Computed values

We ran LAK on a neutral Hf vacancy in Hf2TiCN2 (space group P-3m1) (24-atom cell) and found that its DOS near EF (about ±0.4 eV) is 0.257 states/eV per atom.